Calculated properties

tetragonal Na₂TlPO₄ [I-42m, tetragonal] by BEEF-vdW → volume 15.3 Å³/atom
trigonal Sn₃Ge₂S₁₀ [P-3m1, trigonal], under biaxial strain of -1.6% in the (0001) plane by vdW-DF3-opt1 → volume 21.0 Å³/atom
trigonal WMo₂S₅Te [P3m1, trigonal], under biaxial strain of +1% in the (0001) plane by r2SCAN+D3(BJ) → volume 19.2 Å³/atom
orthorhombic Hf₃TiC₄ [Cmmm, orthorhombic] by r2SCAN+rVV10 → volume 11.9 Å³/atom